Relaxed structures from a DFT study of the reaction MoOCl4* → MoCl4* + O* on Mo(321) precovered with 7.2 CO per nm²

They can include metastable forms and reference structures, such as a clean host or a free molecule. Learned potentials proposed many of the starting structures, and made any amorphous part.

A slab (C8Mo66O8), relaxed in rev-vdW-DF2 with the first 30 atoms held:
82
Lattice="9.9571 0 0 -1.9914 11.1768 0 0 0 25" pbc="T T F"
Mo 0 0 6
Mo 7.966 1.863 6
Mo 5.974 3.726 6
Mo 3.983 5.588 6
Mo 1.991 7.451 6
Mo 0 9.314 6
Mo 2.987 0.532 6.841
Mo 0.996 2.395 6.841
Mo 8.961 4.258 6.841
Mo 6.97 6.121 6.841
Mo 4.978 7.983 6.841
Mo 2.987 9.846 6.841
Mo 5.974 1.065 7.683
Mo 3.983 2.927 7.683
Mo 1.991 4.79 7.683
Mo 0 6.653 7.683
Mo 7.966 8.516 7.683
Mo 5.974 10.379 7.683
Mo 8.961 1.597 8.525
Mo 6.97 3.46 8.525
Mo 4.978 5.322 8.525
Mo 2.987 7.185 8.525
Mo 0.996 9.048 8.525
Mo -0.996 10.911 8.525
Mo 3.983 0.266 9.366
Mo 1.991 2.129 9.366
Mo 0 3.992 9.366
Mo 7.966 5.854 9.366
Mo 5.974 7.717 9.366
Mo 3.983 9.58 9.366
Mo 6.963 0.811 10.166
Mo 4.986 2.649 10.218
Mo 3.003 4.511 10.213
Mo 1.018 6.382 10.201
Mo -0.984 8.244 10.206
Mo 6.982 10.107 10.209
Mo 8.003 3.19 11.039
Mo 2.03 8.76 11.045
Mo 0.055 1.305 11.051
Mo 6.005 5.027 11.066
Mo 4.023 6.915 11.09
Mo 0.047 10.644 11.087
Mo 3.031 1.847 11.916
Mo 0.999 3.697 11.894
Mo 8.957 5.6 11.919
Mo 6.986 7.432 11.88
Mo 4.996 9.338 11.899
Mo 3.014 11.128 11.919
Mo 7.936 0.581 12.626
Mo 5.994 2.39 12.737
Mo 2.03 6.004 12.721
Mo 0.052 7.974 12.702
Mo 4.026 4.224 12.774
Mo 7.967 9.81 12.751
Mo 8.937 2.972 13.458
Mo 7.014 4.783 13.498
Mo 5.014 6.645 13.458
Mo 0.841 1.041 13.598
Mo 0.931 10.364 13.579
Mo 3.029 8.475 13.691
Mo 3.999 1.595 14.23
Mo 5.972 9.207 14.24
C 9.047 0.17 14.414
Mo 1.862 3.356 14.426
Mo 0.101 5.453 14.361
Mo 4.026 11.121 14.404
Mo 7.907 7.327 14.468
C 1.726 7.124 14.607
C -0.599 8.859 14.632
O -0.045 9.675 15.411
O 6.244 10.982 15.419
C 3.323 9.291 15.471
C 7.899 5.623 15.611
O 1.165 6.815 15.679
C 2.416 1.98 15.841
C 0.919 3.94 16.14
C 7.212 8.034 16.223
O 7.643 4.867 16.49
O 3.542 9.954 16.453
O 2.574 1.351 16.827
O 0.511 4.104 17.215
O 6.888 8.346 17.291
